Simulation summary

Formula  Symmetry  System  Theory  Shortest distance from W to the nearest W [Å]  Shortest distance from W to the nearest Rh [Å]  Shortest distance from Rh to the nearest Rh [Å]
Rh  Fm-3m  randomly placed W atoms on Rh sites, 5.8 per 100 lattice sites  DFT-PBEsol  2.82  2.57  2.62